DFT results

1. monoclinic La3AgGa3 (C2/m, monoclinic): DFT (r2SCAN) states at the Fermi level per eV per atom of its element (La 5d) 0.60, states at the Fermi level per eV per atom of its element (La 4f) 0.071, states at the Fermi level per eV per atom of its element (Ag 4d) 0.052, states at the Fermi level per eV per atom of its element (Ga 4s) 0.013, states at the Fermi level per eV per atom of its element (Ga 4p) 0.44